Q: What does r2SCAN+rVV10 give for pseudowollastonite-type barium germanate in #15?
A: The density is 4.75 g/cm³, the energy above competing phases is -7 meV/atom and the cohesive energy is 5.51 eV/atom.
In the lab, BaGeO3 (hexagonal) shows a density of 4.73 g/cm³.

Q: What does r2SCAN give for BaMgO$_{4}$ in #141?
A: The density is 4.86 g/cm³, the energy above competing phases is 392 meV/atom and the cohesive energy is 4.17 eV/atom.

Task: estimate the r2SCAN result for In$_{2}$Tl$_{2}$Sr in #139.
Answer: density 7.82 g/cm³, energy above competing phases 76 meV/atom, cohesive energy 2.45 eV/atom and states at Fermi level 0.24 per eV per atom

Task: estimate the r2SCAN result for CuC$_{4}$N$_{3}$ in #43.
Answer: density 1.45 g/cm³, energy above competing phases 428 meV/atom and cohesive energy 5.67 eV/atom

Task: estimate the r2SCAN result for AlAuNa in #62.
Answer: density 6.88 g/cm³, cohesive energy 3.10 eV/atom and states at Fermi level 0.34 per eV per atom

Q: What does r2SCAN give for Al$_{3}$Na$_{5}$F$_{14}$ in #128?
A: The density is 3.06 g/cm³, the energy above competing phases is -4 meV/atom and the cohesive energy is 4.81 eV/atom.
Experimentally, Al3Na5F14 (P4/mnc) has a density of 2.99 g/cm³ (chiolite).

Q: What does r2SCAN+rVV10 give for LiPb<sub>2</sub>NdS<sub>4</sub> in Cmmm, orthorhombic?
A: The density is 5.85 g/cm³ and the energy above competing phases is 39 meV/atom.

Q: What does PBEsol give for PbLa$_{3}$O in #221?
A: The density is 8.44 g/cm³ and the states at Fermi level is 0.89 per eV per atom.

Task: estimate the r2SCAN result for PtCaSi in #216.
Answer: density 6.90 g/cm³, energy above competing phases 542 meV/atom, cohesive energy 4.67 eV/atom and states at Fermi level 0.80 per eV per atom

Q: What does r2SCAN+rVV10 give for MoCu$_{2}$Te$_{4}$ in #121?
A: The density is 6.31 g/cm³, the energy above competing phases is 53 meV/atom and the cohesive energy is 3.59 eV/atom.

Task: estimate the PBEsol result for Al$_{3}$Ir$_{4}$Mg in #123.
Answer: density 13.37 g/cm³ and states at Fermi level 0.14 per eV per atom

Q: What does r2SCAN+rVV10 give for AuAgCs$_{2}$I$_{4}$ in #8?
A: The density is 5.32 g/cm³, the energy above competing phases is 66 meV/atom and the cohesive energy is 2.73 eV/atom.

Task: estimate the r2SCAN result for Ag$_{4}$SrSb$_{2}$ in #166.
Answer: density 7.68 g/cm³, energy above competing phases 14 meV/atom, cohesive energy 2.99 eV/atom and states at Fermi level 0.12 per eV per atom

Task: estimate the r2SCAN result for double perovskite ScSr$_{2}$SbO$_{6}$ in #14.
Answer: density 5.58 g/cm³, energy above competing phases -95 meV/atom and cohesive energy 5.69 eV/atom
Measurements on ScSr2SbO6 (tetragonal) find a density of 5.49 g/cm³.

Task: estimate the r2SCAN+rVV10 result for BiHgNa$_{2}$ in #225.
Answer: density 7.41 g/cm³, energy above competing phases 62 meV/atom, cohesive energy 1.70 eV/atom and states at Fermi level 0.39 per eV per atom

Q: What does r2SCAN give for PdTa$_{2}$Ge$_{2}$ in #139?
A: The density is 11.79 g/cm³, the cohesive energy is 5.34 eV/atom and the states at Fermi level is 0.926 per eV per atom.

Q: What does r2SCAN+rVV10 give for Pd$_{2}$SCl$_{2}$ in #141?
A: The density is 3.71 g/cm³, the energy above competing phases is 94 meV/atom and the cohesive energy is 3.44 eV/atom.

Q: What does r2SCAN give for Na$_{2}$HfF$_{6}$ (sodium hexafluorohafnate) in #14?
A: The density is 4.91 g/cm³, the energy above competing phases is 7 meV/atom and the cohesive energy is 5.19 eV/atom.

Task: estimate the r2SCAN result for AuPtLi$_{2}$ in #44.
Answer: density 11.62 g/cm³, energy above competing phases 88 meV/atom and states at Fermi level 0.22 per eV per atom

Task: estimate the r2SCAN result for Al$_{3}$Ca$_{2}$Li in #166.
Answer: density 2.13 g/cm³, energy above competing phases 6 meV/atom, cohesive energy 3.03 eV/atom and states at Fermi level 0.54 per eV per atom

Task: estimate the r2SCAN+rVV10 result for Pb$_{2}$LiBr$_{5}$ in #55.
Answer: density 6.04 g/cm³ and cohesive energy 3.11 eV/atom

Q: What does r2SCAN give for SnAu$_{2}$Lu$_{2}$ in #127?
A: The density is 12.85 g/cm³, the energy above competing phases is 41 meV/atom, the cohesive energy is 4.58 eV/atom and the states at Fermi level is 0.31 per eV per atom.

Task: estimate the r2SCAN+rVV10 result for Al(SCN)S in P-1.
Answer: density 2.22 g/cm³ and cohesive energy 4.97 eV/atom

Q: What does r2SCAN give for Ag2CoO2 in P-3m1?
A: The density is 8.37 g/cm³, the energy above competing phases is 9 meV/atom, the cohesive energy is 4.02 eV/atom and the states at Fermi level is 0.30 per eV per atom.

Task: estimate the r2SCAN result for Mg$_{2}$Ho$_{3}$Sb$_{4}$ in #166.
Answer: density 6.84 g/cm³, energy above competing phases 27 meV/atom and states at Fermi level 0.19 per eV per atom

Q: What does r2SCAN give for pyrochlore thallium niobate?
A: The density is 7.55 g/cm³, the energy above competing phases is 6 meV/atom and the cohesive energy is 5.73 eV/atom.

Task: estimate the r2SCAN result for corundum-type Nb$_{2}$Mg$_{4}$O$_{9}$.
Answer: density 4.39 g/cm³, energy above competing phases -16 meV/atom and cohesive energy 6.02 eV/atom

Task: estimate the PBEsol result for Nb$_{2}$K$_{2}$Si$_{3}$O$_{12}$ in #198.
Answer: density 3.41 g/cm³

Task: estimate the r2SCAN+rVV10 result for K$_{2}$Ge$_{2}$Se$_{5}$ in #15.
Answer: density 3.77 g/cm³, energy above competing phases -6 meV/atom and cohesive energy 3.40 eV/atom
When K2Ge2Se5 (monoclinic, first modification) is measured, the density is 3.59 g/cm³ (directly measured density).

Task: estimate the r2SCAN+rVV10 result for Hg$_{3}$Cl$_{2}$ in #139.
Answer: density 7.06 g/cm³, energy above competing phases 102 meV/atom and cohesive energy 1.46 eV/atom

Task: estimate the r2SCAN result for FeTa$_{4}$P in #124.
Answer: density 14.37 g/cm³, cohesive energy 7.02 eV/atom and states at Fermi level 0.47 per eV per atom
As measured, it has a density of 14.45 g/cm³ (Nb4CoSi type, X-ray density, X-ray diffraction).

Q: What does r2SCAN give for WO$_{2}$Br in #44?
A: The density is 6.35 g/cm³ and the cohesive energy is 5.42 eV/atom.